Computed values

* Sc$_{6}$SbS$_{4}$ in P2$_{1}$/m, bismuth-on-antimony substitution, 1-in-4 replacement: N12 (remark: doubtful: it includes the strain energy of another functional's geometry) ΔE$_{sub}$ 0.7 eV
* Ga6PAs5 in P-4m2, neutral Ga-on-As antisite (site 3 of 3), 24-atom cell, from the pure elements: WC (remark: doubtful: it includes the strain energy of another functional's geometry) energy of formation 2.0 eV
* Na2CO3 in P63/mmc: BLYP (remark: doubtful: it includes the strain energy of another functional's geometry) enthalpy of formation -1.8 eV per atom; vs experiment: Na2CO3 (C2/m): formation enthalpy = -1.9531 eV/atom (298.15 K)
* VInGa$_{3}$ in R$\bar{3}$m: r2SCAN meta-GGA density 6.067 g/cm³, average nearest-neighbor distance 2.547 Å, a 8.109 Å, c 5.405 Å, mean interatomic distance between gallium and its 2 nearest neighbouring atoms 2.508 Å, mean interatomic distance between indium and its 2 nearest neighbouring atoms 2.703 Å
* Bi$_{3}$Te$_{2}$Se in P$\bar{3}$m1, neutral tellurium-on-selenium antisite, 36-atom supercell, elemental reference states: PET-OMat-S (machine-learned potential) (remark: doubtful: it includes the strain energy of another functional's geometry) energy of formation 0.5 eV
* MgCdZn$_{2}$O$_{4}$ in R3m, neutral vacancy on the oxygen sublattice (next to 1 Cd and 3 Mg), 32 atoms per supercell: HSEsol calculated largest gap near E$_{F}$ 1.992 eV, calculated energy separation between the highest filled and lowest empty states 1.992 eV
* InGa$_{3}$, (100) thin film, approximately 8 Å in thickness, {110}-oriented with respect to the parent tetragonal axes: GGA-PBEsol a 4.068 Å, b-axis length 9.565 Å, average nearest-neighbor distance 2.877 Å, separation of the outermost nuclei along the surface normal 6.875 Å
* CaNi5 in P6/mmm, neutral H interstitial, 36-atom cell, Ni-rich: PET-OMat-S (machine-learned potential) energy of formation -0.2 eV
* CuIn$_{4}$AlSe$_{8}$ in P$\bar{4}$2m: HSE06 hybrid DFT calculated largest gap near E$_{F}$ 1.289 eV, calculated energy separation between the highest filled and lowest empty states 1.289 eV
* Mo$_{8}$Rh$_{4}$AlNi$_{3}$ in I4/mmm: HSE06 hybrid DFT (remark: doubtful: it includes the strain energy of another functional's geometry) alloy formation enthalpy from the P4/mmm parent compounds Mo$_{2}$RhAl and Mo$_{2}$RhNi 9.549 meV/atom
* cubic Y$_{2}$O$_{3}$, tungsten-on-yttrium substitution (site 2 of 2), 1-in-16 replacement: HSE06 hybrid DFT (remark: doubtful: differences from other cells or methods may come from unequal k-meshes, smearings or other settings) maximum site-projected spin moment 1.735 Bohr magnetons
* FePdNi$_{4}$ in C2/m: optPBE-vdW DOS near E$_{F}$ (about ±0.2 eV) 0.912 states/eV per atom, spin polarisation near the Fermi level -66.99 %, maximum site-projected spin moment 2.812 Bohr magnetons